Relaxed structures from a DFT study of the reaction GeCl3* → GeCl2* + Cl* (decomposition of an adsorbed fragment; the group's Cl moves to a surface Si atom that is two bonds from its site, and its Ge atom bonds to a surface Si atom that is two bonds from its site) at the two atoms of one dimer (Si-GeCl3 and Si-Cl) on otherwise clean Si(001)-2×1

They can include metastable forms and reference structures, such as a clean host or a free molecule. Learned potentials proposed many of the starting structures, and made any amorphous part.

A slab (Cl4GeH32Si112), relaxed in r2SCAN+rVV10 with the first 64 atoms held:
149
Lattice="15.3748 0 0 0 15.3748 0 0 0 25" pbc="T T F"
H 1.922 0.789 6
H 5.766 0.789 6
H 9.609 0.789 6
H 13.453 0.789 6
H 1.922 3.055 6
H 5.766 3.055 6
H 9.609 3.055 6
H 13.453 3.055 6
H 1.922 4.633 6
H 5.766 4.633 6
H 9.609 4.633 6
H 13.453 4.633 6
H 1.922 6.899 6
H 5.766 6.899 6
H 9.609 6.899 6
H 13.453 6.899 6
H 1.922 8.476 6
H 5.766 8.476 6
H 9.609 8.476 6
H 13.453 8.476 6
H 1.922 10.742 6
H 5.766 10.742 6
H 9.609 10.742 6
H 13.453 10.742 6
H 1.922 12.32 6
H 5.766 12.32 6
H 9.609 12.32 6
H 13.453 12.32 6
H 1.922 14.586 6
H 5.766 14.586 6
H 9.609 14.586 6
H 13.453 14.586 6
Si 1.922 1.922 6.968
Si 5.766 1.922 6.968
Si 9.609 1.922 6.968
Si 13.453 1.922 6.968
Si 1.922 5.766 6.968
Si 5.766 5.766 6.968
Si 9.609 5.766 6.968
Si 13.453 5.766 6.968
Si 1.922 9.609 6.968
Si 5.766 9.609 6.968
Si 9.609 9.609 6.968
Si 13.453 9.609 6.968
Si 1.922 13.453 6.968
Si 5.766 13.453 6.968
Si 9.609 13.453 6.968
Si 13.453 13.453 6.968
Si 0 1.922 8.327
Si 3.844 1.922 8.327
Si 7.687 1.922 8.327
Si 11.531 1.922 8.327
Si 0 5.766 8.327
Si 3.844 5.766 8.327
Si 7.687 5.766 8.327
Si 11.531 5.766 8.327
Si 0 9.609 8.327
Si 3.844 9.609 8.327
Si 7.687 9.609 8.327
Si 11.531 9.609 8.327
Si 0 13.453 8.327
Si 3.844 13.453 8.327
Si 7.687 13.453 8.327
Si 11.531 13.453 8.327
Si 3.876 0.002 9.695
Si 7.655 0.009 9.713
Si 11.532 0.009 9.707
Si 3.89 3.837 9.667
Si 7.658 3.84 9.672
Si 11.594 3.833 9.67
Si 15.363 3.839 9.676
Si 3.86 7.694 9.677
Si 7.635 7.689 9.679
Si 11.572 7.698 9.667
Si 15.33 7.692 9.671
Si 3.9 11.528 9.685
Si 7.662 11.528 9.689
Si 11.566 11.524 9.702
Si 15.349 11.53 9.69
Si 15.314 15.372 9.681
Si 1.948 3.84 10.941
Si 9.633 3.82 10.909
Si 1.899 7.689 10.942
Si 9.612 7.744 10.912
Si 1.947 11.526 10.945
Si 1.896 15.364 10.937
Si 9.593 0.022 11.038
Si 9.603 11.515 10.98
Si 5.768 3.834 11.111
Si 13.484 3.833 11.12
Si 5.736 7.712 11.122
Si 13.451 7.711 11.114
Si 5.784 11.523 11.146
Si 13.469 11.525 11.147
Si 13.426 15.351 11.141
Si 5.76 -0.001 11.167
Si 9.662 5.778 12.118
Si 1.916 1.913 12.258
Si 1.937 5.763 12.263
Si 1.919 9.606 12.277
Si 9.596 9.591 12.331
Si 1.919 13.448 12.272
Si 9.617 13.438 12.319
Si 9.565 1.995 12.376
Si 13.494 1.912 12.529
Si 5.717 5.769 12.471
Si 13.525 5.773 12.479
Si 5.736 1.943 12.567
Si 5.766 9.606 12.574
Si 13.439 9.606 12.559
Si 5.76 13.438 12.565
Si 13.437 13.438 12.57
Si 7.822 5.787 13.514
Si 11.481 5.825 13.638
Si 0.117 1.792 13.807
Si 11.509 1.901 13.845
Si 3.71 2.028 13.807
Si 3.742 5.661 13.803
Si 0.126 5.879 13.794
Si 0.098 9.491 13.807
Si 3.734 9.719 13.813
Si 11.41 9.702 13.811
Si 3.731 13.333 13.814
Si 11.416 13.273 13.837
Si 7.792 13.378 13.805
Si 0.101 13.546 13.802
Si 7.717 2.01 13.907
Si 7.781 9.594 13.865
Si 0.978 3.836 14.517
Si 2.859 7.688 14.545
Si 0.985 11.518 14.542
Si 2.848 15.362 14.544
Si 10.671 3.898 14.615
Si 8.471 -0.001 14.798
Si 10.72 15.311 14.765
Si 8.449 7.557 14.92
Si 10.849 7.689 14.911
Si 8.338 4.045 15.001
Si 8.53 11.497 15.059
Si 3.189 3.847 15.249
Si 0.63 7.682 15.272
Si 3.207 11.525 15.277
Si 10.941 11.48 15.316
Si 0.623 15.355 15.27
Ge 7.869 5.879 16.636
Cl 11.605 7.534 16.837
Cl 5.692 5.931 16.856
Cl 7.585 11.526 16.917
Cl 8.649 5.808 18.651

A slab (Cl4GeH32Si112), relaxed in r2SCAN+rVV10 with the first 64 atoms held:
149
Lattice="15.3748 0 0 0 15.3748 0 0 0 25" pbc="T T F"
H 1.922 0.789 6
H 5.766 0.789 6
H 9.609 0.789 6
H 13.453 0.789 6
H 1.922 3.055 6
H 5.766 3.055 6
H 9.609 3.055 6
H 13.453 3.055 6
H 1.922 4.633 6
H 5.766 4.633 6
H 9.609 4.633 6
H 13.453 4.633 6
H 1.922 6.899 6
H 5.766 6.899 6
H 9.609 6.899 6
H 13.453 6.899 6
H 1.922 8.476 6
H 5.766 8.476 6
H 9.609 8.476 6
H 13.453 8.476 6
H 1.922 10.742 6
H 5.766 10.742 6
H 9.609 10.742 6
H 13.453 10.742 6
H 1.922 12.32 6
H 5.766 12.32 6
H 9.609 12.32 6
H 13.453 12.32 6
H 1.922 14.586 6
H 5.766 14.586 6
H 9.609 14.586 6
H 13.453 14.586 6
Si 1.922 1.922 6.968
Si 5.766 1.922 6.968
Si 9.609 1.922 6.968
Si 13.453 1.922 6.968
Si 1.922 5.766 6.968
Si 5.766 5.766 6.968
Si 9.609 5.766 6.968
Si 13.453 5.766 6.968
Si 1.922 9.609 6.968
Si 5.766 9.609 6.968
Si 9.609 9.609 6.968
Si 13.453 9.609 6.968
Si 1.922 13.453 6.968
Si 5.766 13.453 6.968
Si 9.609 13.453 6.968
Si 13.453 13.453 6.968
Si 0 1.922 8.327
Si 3.844 1.922 8.327
Si 7.687 1.922 8.327
Si 11.531 1.922 8.327
Si 0 5.766 8.327
Si 3.844 5.766 8.327
Si 7.687 5.766 8.327
Si 11.531 5.766 8.327
Si 0 9.609 8.327
Si 3.844 9.609 8.327
Si 7.687 9.609 8.327
Si 11.531 9.609 8.327
Si 0 13.453 8.327
Si 3.844 13.453 8.327
Si 7.687 13.453 8.327
Si 11.531 13.453 8.327
Si 3.869 0.003 9.693
Si 7.634 0.003 9.701
Si 11.524 0.006 9.704
Si 15.313 0 9.677
Si 3.898 3.836 9.673
Si 7.667 3.84 9.68
Si 11.601 3.834 9.672
Si 15.364 3.84 9.681
Si 3.859 7.693 9.675
Si 7.638 7.691 9.682
Si 11.571 7.7 9.668
Si 15.33 7.69 9.672
Si 3.903 11.529 9.686
Si 7.662 11.529 9.69
Si 11.567 11.523 9.699
Si 15.353 11.531 9.688
Si 1.953 3.839 10.943
Si 9.646 3.818 10.917
Si 1.9 7.684 10.941
Si 9.614 7.723 10.92
Si 1.948 11.528 10.945
Si 1.892 15.37 10.936
Si 9.569 0.018 11.013
Si 9.607 11.511 10.98
Si 13.423 0.001 11.128
Si 5.777 3.825 11.122
Si 13.486 3.838 11.129
Si 5.734 7.701 11.119
Si 13.45 7.695 11.115
Si 13.469 11.53 11.141
Si 5.747 0.008 11.165
Si 5.787 11.531 11.153
Si 9.695 5.769 12.146
Si 1.912 1.913 12.264
Si 9.549 1.97 12.348
Si 1.941 5.762 12.267
Si 1.919 9.604 12.271
Si 9.573 9.588 12.326
Si 9.567 13.435 12.301
Si 1.918 13.452 12.268
Si 13.462 1.917 12.54
Si 5.731 5.764 12.475
Si 13.505 5.771 12.507
Si 13.47 9.603 12.54
Si 13.465 13.46 12.54
Si 5.766 1.936 12.588
Si 5.75 9.599 12.562
Si 5.76 13.454 12.565
Si 7.84 5.777 13.51
Si 11.469 5.771 13.695
Si 0.102 1.799 13.804
Si 3.72 2.026 13.804
Si 11.439 1.98 13.804
Si 3.751 5.657 13.805
Si 0.125 5.878 13.793
Si 0.11 9.488 13.811
Si 11.433 9.609 13.772
Si 3.727 9.714 13.81
Si 3.728 13.345 13.808
Si 11.435 13.415 13.786
Si 7.782 13.506 13.826
Si 0.107 13.559 13.806
Si 7.767 1.924 13.919
Si 7.754 9.561 13.864
Si 0.979 3.836 14.516
Si 2.861 7.68 14.548
Si 0.985 11.524 14.537
Si 2.841 15.372 14.545
Si 10.466 0.012 14.572
Si 10.768 3.918 14.927
Si 10.835 7.655 14.932
Si 8.38 4.012 14.96
Si 8.434 7.536 14.951
Si 8.358 11.537 15.005
Si 10.76 11.512 14.964
Si 8.263 -0.001 15.225
Si 3.189 3.843 15.246
Si 0.632 7.676 15.277
Si 3.205 11.53 15.265
Si 0.615 15.368 15.275
Ge 7.835 5.802 16.617
Cl 5.659 5.933 16.851
Cl 11.601 7.608 16.858
Cl 7.631 11.529 16.946
Cl 8.622 5.764 18.634

A slab (Cl4GeH32Si112), relaxed in r2SCAN+rVV10 with the first 64 atoms held:
149
Lattice="15.3748 0 0 0 15.3748 0 0 0 25" pbc="T T F"
H 1.922 0.789 6
H 5.766 0.789 6
H 9.609 0.789 6
H 13.453 0.789 6
H 1.922 3.055 6
H 5.766 3.055 6
H 9.609 3.055 6
H 13.453 3.055 6
H 1.922 4.633 6
H 5.766 4.633 6
H 9.609 4.633 6
H 13.453 4.633 6
H 1.922 6.899 6
H 5.766 6.899 6
H 9.609 6.899 6
H 13.453 6.899 6
H 1.922 8.476 6
H 5.766 8.476 6
H 9.609 8.476 6
H 13.453 8.476 6
H 1.922 10.742 6
H 5.766 10.742 6
H 9.609 10.742 6
H 13.453 10.742 6
H 1.922 12.32 6
H 5.766 12.32 6
H 9.609 12.32 6
H 13.453 12.32 6
H 1.922 14.586 6
H 5.766 14.586 6
H 9.609 14.586 6
H 13.453 14.586 6
Si 1.922 1.922 6.968
Si 5.766 1.922 6.968
Si 9.609 1.922 6.968
Si 13.453 1.922 6.968
Si 1.922 5.766 6.968
Si 5.766 5.766 6.968
Si 9.609 5.766 6.968
Si 13.453 5.766 6.968
Si 1.922 9.609 6.968
Si 5.766 9.609 6.968
Si 9.609 9.609 6.968
Si 13.453 9.609 6.968
Si 1.922 13.453 6.968
Si 5.766 13.453 6.968
Si 9.609 13.453 6.968
Si 13.453 13.453 6.968
Si 0 1.922 8.327
Si 3.844 1.922 8.327
Si 7.687 1.922 8.327
Si 11.531 1.922 8.327
Si 0 5.766 8.327
Si 3.844 5.766 8.327
Si 7.687 5.766 8.327
Si 11.531 5.766 8.327
Si 0 9.609 8.327
Si 3.844 9.609 8.327
Si 7.687 9.609 8.327
Si 11.531 9.609 8.327
Si 0 13.453 8.327
Si 3.844 13.453 8.327
Si 7.687 13.453 8.327
Si 11.531 13.453 8.327
Si 3.879 0.001 9.696
Si 15.323 0.002 9.675
Si 3.896 3.847 9.685
Si 7.649 3.847 9.69
Si 11.551 3.847 9.713
Si 15.343 3.844 9.693
Si 3.866 7.679 9.681
Si 7.635 7.684 9.682
Si 11.576 7.677 9.663
Si 15.338 7.684 9.666
Si 3.882 11.538 9.665
Si 7.647 11.535 9.668
Si 11.594 11.543 9.671
Si 15.357 11.538 9.679
Si 7.659 15.363 9.717
Si 11.549 15.366 9.7
Si 1.899 0.011 10.938
Si 1.942 3.849 10.945
Si 9.617 7.618 10.905
Si 1.903 7.686 10.942
Si 1.942 11.536 10.942
Si 9.622 11.544 10.897
Si 9.579 3.844 10.994
Si 9.614 15.348 11.025
Si 13.442 0.023 11.132
Si 5.741 7.659 11.135
Si 13.459 7.67 11.102
Si 5.758 11.544 11.106
Si 13.479 11.554 11.129
Si 5.763 0.012 11.171
Si 13.458 3.845 11.153
Si 5.774 3.856 11.151
Si 9.655 9.585 12.107
Si 1.913 1.927 12.274
Si 9.593 1.913 12.329
Si 1.918 5.77 12.278
Si 9.56 5.779 12.335
Si 1.935 9.613 12.263
Si 1.911 13.463 12.26
Si 9.576 13.362 12.364
Si 13.455 5.778 12.544
Si 5.711 9.613 12.469
Si 13.527 9.604 12.472
Si 13.473 13.481 12.539
Si 5.767 1.944 12.574
Si 13.435 1.927 12.569
Si 5.782 5.765 12.593
Si 5.729 13.44 12.555
Si 7.816 9.604 13.505
Si 11.48 9.584 13.62
Si 0.096 1.825 13.806
Si 11.398 1.938 13.814
Si 3.729 2.048 13.811
Si 3.735 5.659 13.811
Si 11.417 5.765 13.773
Si 0.1 5.886 13.81
Si 0.124 9.496 13.793
Si 3.738 9.72 13.805
Si 3.707 13.352 13.805
Si 0.107 13.589 13.805
Si 7.769 2.096 13.869
Si 7.789 5.706 13.909
Si 7.714 13.391 13.881
Si 11.483 13.608 13.856
Si 2.848 0.019 14.542
Si 0.975 3.855 14.547
Si 2.858 7.69 14.544
Si 0.968 11.544 14.512
Si 10.695 11.558 14.534
Si 8.631 0.059 14.582
Si 10.812 7.739 14.91
Si 8.415 7.816 14.905
Si 10.733 3.87 15.016
Si 8.375 11.363 14.967
Si 10.871 0.07 15.182
Si 3.178 11.534 15.247
Si 0.625 0.019 15.273
Si 3.199 3.854 15.274
Si 8.317 3.882 15.349
Si 0.629 7.696 15.275
Ge 7.902 9.538 16.619
Cl 11.587 7.869 16.826
Cl 5.723 9.545 16.848
Cl 11.717 3.869 16.857
Cl 8.68 9.635 18.636

A slab (Cl4GeH32Si112), relaxed in r2SCAN+rVV10 with the first 64 atoms held:
149
Lattice="15.3748 0 0 0 15.3748 0 0 0 25" pbc="T T F"
H 1.922 0.789 6
H 5.766 0.789 6
H 9.609 0.789 6
H 13.453 0.789 6
H 1.922 3.055 6
H 5.766 3.055 6
H 9.609 3.055 6
H 13.453 3.055 6
H 1.922 4.633 6
H 5.766 4.633 6
H 9.609 4.633 6
H 13.453 4.633 6
H 1.922 6.899 6
H 5.766 6.899 6
H 9.609 6.899 6
H 13.453 6.899 6
H 1.922 8.476 6
H 5.766 8.476 6
H 9.609 8.476 6
H 13.453 8.476 6
H 1.922 10.742 6
H 5.766 10.742 6
H 9.609 10.742 6
H 13.453 10.742 6
H 1.922 12.32 6
H 5.766 12.32 6
H 9.609 12.32 6
H 13.453 12.32 6
H 1.922 14.586 6
H 5.766 14.586 6
H 9.609 14.586 6
H 13.453 14.586 6
Si 1.922 1.922 6.968
Si 5.766 1.922 6.968
Si 9.609 1.922 6.968
Si 13.453 1.922 6.968
Si 1.922 5.766 6.968
Si 5.766 5.766 6.968
Si 9.609 5.766 6.968
Si 13.453 5.766 6.968
Si 1.922 9.609 6.968
Si 5.766 9.609 6.968
Si 9.609 9.609 6.968
Si 13.453 9.609 6.968
Si 1.922 13.453 6.968
Si 5.766 13.453 6.968
Si 9.609 13.453 6.968
Si 13.453 13.453 6.968
Si 0 1.922 8.327
Si 3.844 1.922 8.327
Si 7.687 1.922 8.327
Si 11.531 1.922 8.327
Si 0 5.766 8.327
Si 3.844 5.766 8.327
Si 7.687 5.766 8.327
Si 11.531 5.766 8.327
Si 0 9.609 8.327
Si 3.844 9.609 8.327
Si 7.687 9.609 8.327
Si 11.531 9.609 8.327
Si 0 13.453 8.327
Si 3.844 13.453 8.327
Si 7.687 13.453 8.327
Si 11.531 13.453 8.327
Si 15.31 0.002 9.678
Si 3.905 3.845 9.688
Si 7.668 3.845 9.694
Si 15.351 3.843 9.688
Si 11.571 3.851 9.703
Si 3.858 7.681 9.678
Si 7.634 7.687 9.68
Si 11.572 7.676 9.668
Si 15.325 7.683 9.675
Si 3.897 11.539 9.673
Si 7.663 11.533 9.677
Si 11.602 11.54 9.67
Si 15.366 11.534 9.679
Si 3.866 15.372 9.694
Si 7.626 15.371 9.695
Si 11.528 15.369 9.699
Si 1.889 0.005 10.938
Si 1.948 3.848 10.943
Si 1.897 7.69 10.943
Si 9.61 7.661 10.91
Si 1.952 11.537 10.943
Si 9.643 11.549 10.908
Si 9.614 3.859 10.99
Si 9.564 15.348 10.991
Si 13.421 0.009 11.133
Si 13.471 3.846 11.149
Si 5.736 7.675 11.123
Si 13.445 7.673 11.125
Si 13.489 11.536 11.125
Si 5.776 11.55 11.123
Si 5.794 3.844 11.155
Si 5.745 15.365 11.167
Si 9.701 9.606 12.152
Si 1.915 1.925 12.267
Si 9.595 1.915 12.299
Si 1.916 5.769 12.272
Si 9.597 5.801 12.321
Si 1.941 9.614 12.267
Si 9.543 13.403 12.321
Si 1.908 13.461 12.267
Si 5.732 9.613 12.482
Si 13.507 9.604 12.506
Si 13.463 13.461 12.528
Si 5.76 1.922 12.569
Si 13.446 1.921 12.558
Si 5.752 5.774 12.566
Si 13.45 5.766 12.559
Si 5.766 13.439 12.59
Si 7.844 9.609 13.517
Si 11.475 9.603 13.703
Si 0.103 1.82 13.806
Si 7.783 1.813 13.837
Si 3.725 2.032 13.81
Si 11.419 2.025 13.826
Si 3.725 5.662 13.811
Si 11.41 5.708 13.804
Si 0.104 5.882 13.812
Si 0.125 9.496 13.794
Si 3.749 9.722 13.808
Si 3.719 13.349 13.805
Si 11.427 13.411 13.762
Si 0.096 13.574 13.805
Si 7.756 5.848 13.876
Si 7.774 13.456 13.911
Si 2.837 0.003 14.542
Si 0.986 3.851 14.542
Si 2.859 7.698 14.547
Si 0.975 11.538 14.519
Si 10.494 0.015 14.565
Si 8.704 3.829 14.587
Si 10.872 7.7 14.933
Si 8.475 7.86 14.954
Si 8.395 11.372 14.961
Si 10.797 11.477 14.95
Si 10.922 3.868 15.238
Si 0.613 0.008 15.271
Si 3.209 3.846 15.271
Si 0.632 7.696 15.274
Si 3.187 11.535 15.25
Si 8.288 15.352 15.267
Ge 7.857 9.58 16.63
Cl 5.675 9.442 16.812
Cl 11.616 7.729 16.866
Cl 11.579 11.513 16.868
Cl 8.578 9.594 18.669

A slab (Cl4GeH32Si112), relaxed in r2SCAN+rVV10 with the first 64 atoms held:
149
Lattice="15.3748 0 0 0 15.3748 0 0 0 25" pbc="T T F"
H 1.922 0.789 6
H 5.766 0.789 6
H 9.609 0.789 6
H 13.453 0.789 6
H 1.922 3.055 6
H 5.766 3.055 6
H 9.609 3.055 6
H 13.453 3.055 6
H 1.922 4.633 6
H 5.766 4.633 6
H 9.609 4.633 6
H 13.453 4.633 6
H 1.922 6.899 6
H 5.766 6.899 6
H 9.609 6.899 6
H 13.453 6.899 6
H 1.922 8.476 6
H 5.766 8.476 6
H 9.609 8.476 6
H 13.453 8.476 6
H 1.922 10.742 6
H 5.766 10.742 6
H 9.609 10.742 6
H 13.453 10.742 6
H 1.922 12.32 6
H 5.766 12.32 6
H 9.609 12.32 6
H 13.453 12.32 6
H 1.922 14.586 6
H 5.766 14.586 6
H 9.609 14.586 6
H 13.453 14.586 6
Si 1.922 1.922 6.968
Si 5.766 1.922 6.968
Si 9.609 1.922 6.968
Si 13.453 1.922 6.968
Si 1.922 5.766 6.968
Si 5.766 5.766 6.968
Si 9.609 5.766 6.968
Si 13.453 5.766 6.968
Si 1.922 9.609 6.968
Si 5.766 9.609 6.968
Si 9.609 9.609 6.968
Si 13.453 9.609 6.968
Si 1.922 13.453 6.968
Si 5.766 13.453 6.968
Si 9.609 13.453 6.968
Si 13.453 13.453 6.968
Si 0 1.922 8.327
Si 3.844 1.922 8.327
Si 7.687 1.922 8.327
Si 11.531 1.922 8.327
Si 0 5.766 8.327
Si 3.844 5.766 8.327
Si 7.687 5.766 8.327
Si 11.531 5.766 8.327
Si 0 9.609 8.327
Si 3.844 9.609 8.327
Si 7.687 9.609 8.327
Si 11.531 9.609 8.327
Si 0 13.453 8.327
Si 3.844 13.453 8.327
Si 7.687 13.453 8.327
Si 11.531 13.453 8.327
Si 3.874 0.001 9.692
Si 7.642 0.009 9.705
Si 11.529 0.008 9.706
Si 3.894 3.836 9.669
Si 7.656 3.84 9.672
Si 11.598 3.833 9.669
Si 15.366 3.839 9.676
Si 3.859 7.694 9.675
Si 7.633 7.688 9.679
Si 11.571 7.698 9.667
Si 15.33 7.692 9.671
Si 3.908 11.529 9.688
Si 7.671 11.531 9.699
Si 11.568 11.524 9.705
Si 15.352 11.531 9.692
Si 15.316 15.371 9.677
Si 1.95 3.838 10.942
Si 9.635 3.823 10.906
Si 1.899 7.689 10.941
Si 9.611 7.747 10.913
Si 1.951 11.528 10.945
Si 1.896 15.364 10.935
Si 9.581 0.02 11.024
Si 9.615 11.53 10.999
Si 5.77 3.822 11.118
Si 13.486 3.831 11.117
Si 5.732 7.711 11.119
Si 13.45 7.711 11.115
Si 13.427 15.349 11.13
Si 5.791 11.531 11.156
Si 13.47 11.526 11.15
Si 5.751 15.37 11.166
Si 9.665 5.779 12.123
Si 1.915 1.911 12.258
Si 1.937 5.763 12.261
Si 1.918 9.606 12.276
Si 9.592 9.593 12.333
Si 1.92 13.45 12.273
Si 9.588 13.455 12.343
Si 9.538 1.996 12.361
Si 13.492 1.903 12.515
Si 5.713 5.766 12.463
Si 13.527 5.77 12.477
Si 5.754 1.928 12.575
Si 5.765 9.603 12.572
Si 13.441 9.605 12.561
Si 5.776 13.447 12.58
Si 13.44 13.446 12.566
Si 7.814 5.776 13.505
Si 11.491 5.812 13.651
Si 0.112 1.787 13.804
Si 11.494 1.865 13.807
Si 3.716 2.019 13.801
Si 3.742 5.659 13.802
Si 0.127 5.879 13.792
Si 0.099 9.491 13.807
Si 3.733 9.717 13.812
Si 11.408 9.683 13.809
Si 3.736 13.338 13.812
Si 0.102 13.55 13.803
Si 7.796 13.479 13.847
Si 7.74 1.881 13.914
Si 7.775 9.594 13.866
Si 11.428 13.286 13.852
Si 0.974 3.832 14.511
Si 10.623 3.861 14.531
Si 2.858 7.686 14.545
Si 0.985 11.52 14.541
Si 2.843 15.361 14.545
Si 10.471 15.286 14.574
Si 8.44 7.544 14.921
Si 10.839 7.676 14.918
Si 8.3 3.988 14.953
Si 8.472 11.532 15.033
Si 3.185 3.84 15.238
Si 8.259 15.359 15.234
Si 0.629 7.681 15.272
Si 3.207 11.527 15.271
Si 10.89 11.481 15.279
Si 0.617 15.356 15.276
Ge 7.879 5.824 16.61
Cl 5.703 5.883 16.848
Cl 11.592 7.536 16.845
Cl 7.567 11.518 16.911
Cl 8.669 5.731 18.621

A slab (Cl4GeH32Si112), relaxed in r2SCAN+rVV10 with the first 64 atoms held:
149
Lattice="15.3748 0 0 0 15.3748 0 0 0 25" pbc="T T F"
H 1.922 0.789 6
H 5.766 0.789 6
H 9.609 0.789 6
H 13.453 0.789 6
H 1.922 3.055 6
H 5.766 3.055 6
H 9.609 3.055 6
H 13.453 3.055 6
H 1.922 4.633 6
H 5.766 4.633 6
H 9.609 4.633 6
H 13.453 4.633 6
H 1.922 6.899 6
H 5.766 6.899 6
H 9.609 6.899 6
H 13.453 6.899 6
H 1.922 8.476 6
H 5.766 8.476 6
H 9.609 8.476 6
H 13.453 8.476 6
H 1.922 10.742 6
H 5.766 10.742 6
H 9.609 10.742 6
H 13.453 10.742 6
H 1.922 12.32 6
H 5.766 12.32 6
H 9.609 12.32 6
H 13.453 12.32 6
H 1.922 14.586 6
H 5.766 14.586 6
H 9.609 14.586 6
H 13.453 14.586 6
Si 1.922 1.922 6.968
Si 5.766 1.922 6.968
Si 9.609 1.922 6.968
Si 13.453 1.922 6.968
Si 1.922 5.766 6.968
Si 5.766 5.766 6.968
Si 9.609 5.766 6.968
Si 13.453 5.766 6.968
Si 1.922 9.609 6.968
Si 5.766 9.609 6.968
Si 9.609 9.609 6.968
Si 13.453 9.609 6.968
Si 1.922 13.453 6.968
Si 5.766 13.453 6.968
Si 9.609 13.453 6.968
Si 13.453 13.453 6.968
Si 0 1.922 8.327
Si 3.844 1.922 8.327
Si 7.687 1.922 8.327
Si 11.531 1.922 8.327
Si 0 5.766 8.327
Si 3.844 5.766 8.327
Si 7.687 5.766 8.327
Si 11.531 5.766 8.327
Si 0 9.609 8.327
Si 3.844 9.609 8.327
Si 7.687 9.609 8.327
Si 11.531 9.609 8.327
Si 0 13.453 8.327
Si 3.844 13.453 8.327
Si 7.687 13.453 8.327
Si 11.531 13.453 8.327
Si 7.641 -0.001 9.705
Si 3.895 3.846 9.682
Si 7.652 3.845 9.688
Si 11.556 3.845 9.708
Si 15.351 3.845 9.682
Si 3.862 7.681 9.679
Si 7.638 7.683 9.681
Si 11.58 7.675 9.663
Si 15.331 7.685 9.672
Si 3.892 11.536 9.667
Si 7.671 11.54 9.685
Si 11.603 11.543 9.674
Si 15.364 11.534 9.68
Si 3.871 15.373 9.694
Si 11.528 15.369 9.706
Si 15.314 15.372 9.676
Si 1.893 0.002 10.935
Si 1.942 3.849 10.943
Si 1.9 7.69 10.943
Si 9.621 7.657 10.903
Si 1.951 11.533 10.941
Si 9.651 11.565 10.928
Si 9.585 3.864 10.991
Si 9.574 15.356 11.021
Si 13.47 3.85 11.135
Si 5.775 3.854 11.145
Si 5.738 7.674 11.125
Si 13.454 7.682 11.115
Si 5.769 11.537 11.109
Si 13.491 11.531 11.13
Si 13.427 15.366 11.131
Si 5.753 15.365 11.168
Si 9.698 9.604 12.134
Si 1.911 1.923 12.262
Si 9.587 1.929 12.328
Si 1.917 5.77 12.274
Si 9.578 5.795 12.316
Si 1.939 9.613 12.269
Si 1.913 13.459 12.263
Si 9.577 13.429 12.377
Si 13.482 1.918 12.524
Si 13.468 5.774 12.535
Si 5.736 9.612 12.483
Si 13.49 9.601 12.514
Si 13.47 13.446 12.546
Si 5.724 1.933 12.555
Si 5.754 5.773 12.566
Si 5.742 13.421 12.57
Si 7.852 9.599 13.507
Si 11.449 9.637 13.694
Si 0.11 1.817 13.806
Si 3.707 2.038 13.81
Si 11.467 1.973 13.765
Si 3.726 5.661 13.809
Si 11.431 5.769 13.762
Si 0.105 5.887 13.813
Si 0.118 9.495 13.792
Si 3.75 9.72 13.807
Si 3.713 13.339 13.809
Si 0.108 13.57 13.802
Si 7.717 1.973 13.852
Si 7.766 5.802 13.856
Si 7.731 13.313 13.891
Si 11.477 13.328 13.851
Si 2.839 -0.001 14.54
Si 0.979 3.854 14.542
Si 2.859 7.696 14.546
Si 0.978 11.532 14.52
Si 10.702 15.342 14.646
Si 8.422 15.35 14.801
Si 10.84 7.731 14.914
Si 8.439 7.831 14.936
Si 8.384 3.876 15.042
Si 10.792 3.862 14.992
Si 8.482 11.317 14.978
Si 10.89 11.43 15.104
Si 0.617 0.004 15.273
Si 3.202 3.85 15.274
Si 0.632 7.699 15.276
Si 3.188 11.526 15.256
Ge 7.84 9.549 16.619
Cl 11.607 7.789 16.839
Cl 5.658 9.439 16.826
Cl 11.604 3.845 16.9
Cl 8.595 9.561 18.65
